{"formula": "LiNb2O5", "sg": "#63", "xc": "r2SCAN", "compression modulus [GPa]": 133}
{"formula": "Pm3Sc3Tl2C2", "sg": "R-3m", "xc": "r2SCAN", "compression modulus [GPa]": 85}
{"formula": "NiAl3O6", "sg": "#146", "xc": "r2SCAN", "compression modulus [GPa]": 245}
{"formula": "V2OF2", "sg": "#164", "xc": "r²SCAN+rVV10", "compression modulus [GPa]": 82}
{"formula": "Cu18Zn2O15", "sg": "#5", "xc": "r²SCAN+rVV10", "compression modulus [GPa]": 141}
{"formula": "MnFePd2", "sg": "#123", "xc": "r2SCAN", "compression modulus [GPa]": 151}
{"formula": "CrOs2Rh2", "sg": "R-3m", "xc": "r2SCAN", "compression modulus [GPa]": 277}
{"formula": "NiV2Cl6", "sg": "#12", "xc": "r²SCAN+U", "compression modulus [GPa]": 18}